polar orthorhombic (Pca21) ZrO2 with Gd on 12.5% of the cation sites and compensating vacancies on 3.12% of the O sites, clamped to the polar phase's (111) plane at +2% biaxial strain, in its own lowest orientation, one quasi-random Zr28Gd4O62 cell; r2SCAN+rVV10 (remark: not checked against measurements; the polar phase is strongly distorted; a more distorted form of the stress-free polar phase is lower; the best-oriented polar phase is strongly distorted); energy relative to the polar o-phase (Pca2_1) film 0.0 meV per formula unit
Nb₂O₅ in non-crystalline form, one Kr atom, min.-energy site, 1 cell, d(center–nearest atom) = 2.72 Å in pristine glass, min. contact d(Kr···O) = 2.92 Å; rev-vdW-DF2 on r2SCAN+rVV10 geometries (remark: not checked against measurements; a learned potential made the glass); insertion energy (from the gas phase, negative when bound) 0.45 eV
gas-phase silylation Co(tmeda)Cl2 + SiHCl3 → Co(SiCl3)(tmeda)Cl + HCl, tmeda: tetramethylethylenediamine; PBE0-D3(BJ)//ωB97X-D3(BJ) (remark: not checked against measurements); enthalpy change of the reaction at 298 K 90.0 kJ/mol
amorphous SiO₂ bearing 4.1 OH groups per square nanometer, O atom (in C2H7O3Si; bonded to C and Si; accepting an H bond from O) of the adsorbed product of the step O-Si(OMe)3* + H2O → O-Si(OH)(OMe)2* + MeOH (earlier: Si(OMe)4 binds at O-H and loses OMe as MeOH), surface coverage 0.69 nm⁻²; r2SCAN ΔSCF on r2SCAN+rVV10 geometries (remark: its lab check passed, but had no case like this; one small patch, and a learned potential made the glass; the surface is metastable, as it has a lower form; the product may have lower forms); O 1s BE (vs. E_vac of the adsorbate-free surface, one-point calibration to experiment) 538.35 eV; XPS chemical shift of O 1s from the substrate component 0.15 eV; initial-state contribution to the O 1s core-level shift relative to the substrate peak -0.06 eV; screening component of the substrate-referenced oxygen 1s binding-energy shift 0.21 eV
gas-phase dissociative ionization e⁻ + Cr(CO)4(NCMe) → Cr(CO)3(NCMe)⁺ (rearranged) + CO + 2 e⁻, NCMe: acetonitrile; r2SCAN-D4//ωB97X-D3(BJ) (remark: not checked against measurements; a ground state's spin is unsure); thermochemical onset at 0 K 8.34 eV
GaN, Ca_Ga-Liᵢ complex, charge 0, atom: Li with 3 N at 1.85 to 1.94 Å and 6 Ga at 2.26 to 2.44 Å, part of the defect; r²SCAN; Li Bader charge q (ground state) 0.80 e
one H substituting for O in amorphous In-Si-Zn oxide (In:Si:Zn = 3:1:2), q = +1, H–Si = 1.49 Å, nearest O at 2.49 Å from H; r²SCAN (remark: a learned potential made the glass; this method's wavenumbers just missed their lab check); maximum harmonic vibrational wavenumber of H 2110 1/cm; q_Bader(H) -0.73 e
AlN, Ca_Al-Hᵢ complex, spin magnetic moments of 1 and 0 μB in charge states +1 and 0, respectively; HISS (remark: such values missed their lab check); reorganisation energy λ for q = +1, starting at the q = 0 equilibrium geometry 0.91 eV; Huang–Rhys S of the final charge state +1 after a vertical transition at the geometry of charge state 0 15; effective phonon energy at charge +1, +1/0 configuration coordinate 52 meV; reorganisation energy λ for q = 0, starting at the q = +1 equilibrium geometry 0.95 eV; Huang–Rhys S of the final charge state 0 after a vertical transition at the geometry of charge state +1 15; effective phonon energy at charge 0, +1/0 configuration coordinate 55 meV
Ru in P63/mmc, in tension along [2-1-13], other stresses relaxed; r²SCAN; transverse strain along [011̄0] at 1% tensile strain -0.2 %; transverse strain along [011̄0] at 2.5% tensile strain -0.5 %; transverse strain along [011̄0] at 5% tensile strain -1.0 %
Si₂H₆ adsorption on the Ru/Si-terminated CsCl-type RuSi(110) surface bearing 13.4 O per nm², 0.97 nm² surface supercell; RPBE//rev-vdW-DF2 (remark: the same calculation in rev-vdW-DF2 missed its lab check on clean surfaces; the surface itself rearranges; it may split as it lands; the layer has a lower arrangement that the search missed; may include a further rebuilding of the surface); adsorbate binding energy (negative = attractive) 0.25 eV
interstitial H in the Al₂O₃/Ge(001) interface region, 2.2 Å into the Ge from interface 2, the lower (001) face of Ge against Al2O3, bonded to 1 O at charge +1, bonded to 1 Ge at charge -1; HSE (remark: one site in one model; shallow levels aren't counted; its depth differs with its charge); Fermi-level-independent charge state within the band gap of Ge 1 e
Pmc21 MgZnO₂ doped with 1.3×10^21 cm^-3 W on Zn sites (6.25% substitution), ordered alloy, periodic array of neutral dopants, at the undoped r2SCAN lattice, site symmetry 1, no spin-orbit coupling; TASK on r2SCAN geometries (remark: not checked against measurements; another form is close in energy, and other methods may prefer it); average energy of the next-to-lowest minority-spin W d band within the conduction band, from the valence band edge 6.38 eV; E_min − E_VBM of the second-lowest minority-spin W d level in the conduction band 5.87 eV; highest energy of the second-lowest minority-spin tungsten d level in the conduction band above the valence-band top 6.83 eV; filling fraction of the second-lowest W d level in the conduction band for the minority spin 0.0 %; W character of the second-lowest minority-spin W-d level in the CB 46 %
V_O–H complex near the a-La₂O₃/a-SiO₂ interface, in the amorphous La₂O₃, 6.1 Å away from interface 1; TASK (remark: one site in one model; shallow levels aren't counted; the passivant doesn't stay bonded at the defect; includes a wider rearrangement of the stack; its depth differs with its charge); stable defect charge at E_F − E_V = 0, with E_V that of a-La₂O₃ 3 e; stable charge state at the CBM of amorphous La₂O₃ 1 e
reaction cyclo[CCHCHCHCH]* → cyclo[CCCHCHCH]* + H* on Si-terminated PtSi(011) (axes b < a < c) precovered with 12.7 Pt per nm², 1.58 nm² surface supercell; rev-vdW-DF2 (remark: the layer has a lower arrangement that the search missed; the surface itself rearranges; counts from the reactant's rearranged layer; the top may be too high, as its layer is in a higher form than the reactant's; the layer is metastable); length of the breaking C-H bond in the transition state 1.62 Å; ν_imag of the transition state (magnitude, slab frozen) 844 1/cm; Bader charge on the adsorbate in the transition state (net) -0.26 e; ΔE_ZPE‡ for the forward reaction -0.15 eV
otherwise H-covered Si(110), band of the rock of CH3 bonded to Si (mixed with the rock of CH3 bonded to Ga; 2 modes per cell) at the reacting site after the step Ga(CH3)3(g) → Ga(CH3)2* + CH3* (at two bonded surface atoms (bare Si and bare Si)), 1.3 nm² cell; GGA-PBEsol (remark: not checked against measurements; the product may have lower forms); surface-normal component of the infrared intensity per cell 31 km/mol
antiferrodistortive TiSrO₃, Ir_Ti center, spin magnetic moments of 1 and 0 μB in charge states 0 and -1, respectively; r²SCAN (remark: depends on the cell's size; may include a distortion of the host itself; such energies were too low in their lab check); vertical PL energy, conduction band electron captured by the defect at q = 0 0.38 eV; E_abs for electron photoemission to the conduction band from q = -1 (vertical) 1.69 eV; vertical emission energy for radiative capture of a hole by the defect in charge state -1 0.61 eV; vertical photoionization energy for hole emission from charge state 0 1.92 eV